Simulation summary

rhombohedral ordered Cd0.5Hg0.5S0.5Te0.5 in R3m, rhombohedral (ε_biax = -2.4% in the (10-10) plane) was studied in DFT (PBEsol), where its strain energy equals 6.593 meV per atom and its mean in-plane normal stress in the tension-positive convention equals -1.558 GPa.